PbCdLi₂O₄ (space group P2/m, #10)
functional: GGA-PBEsol
remark: doubtful: it relaxed to a cell whose proportions differ from the given one's by over 8%
bulk modulus B_0: 87 GPa

Ag₅Y₂Si₂ (space group P4/mmm, #123), at the lattice parameters of Y₂Pd₅Si₂
functional: r²SCAN
bulk modulus B_0: 163 GPa